First-principles data

| Crystal | Symmetry | System | Functional | Remark | Result |
|---|---|---|---|---|---|
| Y4In2O9 | Cm | - | SevenNet-l3i5 (machine-learned potential) | - | maximum zone-centre vibrational frequency of the computational cell 594.7 cm-1 |
| Sc2Pd3Au4(001) slab | C2/m | 8.0 Å thick film | DFT-r2SCAN | - | N(E) within ~0.2 eV of E_F 0.391 states/eV per atom |
| Ta8Rh | - | slab cut parallel to the (110) plane, approximately 14 Å thick | DFT-r2SCAN | - | work function φ 4.87 eV |
| Na2ZrTeO6(11-20) slab | R-3 | 8.3 Å thick film | DFT-HSE06 | doubtful: two programs disagree under PBEsol | smallest interatomic separation 1.821 Å |
| CdHg2Zn2Te5 | R3m | - | SevenNet-0 (machine-learned potential) | - | Voigt–Reuss–Hill shear modulus 10.54 GPa; Hill-averaged Young's modulus 28.80 GPa; c11 50.75 GPa; c12 28.22 GPa; c13 26.46 GPa; c33 59.18 GPa |
| TiCrCo2 | P4/mmm | neutral Ti antisite on the Co site (Ti_{Co}), 32-site supercell, all Δμ = 0 relative to the elemental phases | DFT-r2SCAN | doubtful | formation energy 1.51 eV |
| Ta4V3 | P6/mmm | neutral V vacancy, 28-atom cell | DFT-r2SCAN | - | N(E) within ~0.4 eV of E_F 0.987 states/eV per atom |
| Na3InP2O8 | C2/m | - | DFT-r2SCAN | - | unit-cell parameter a 8.635 Å; b lattice parameter 5.465 Å; lattice parameter c 7.023 Å |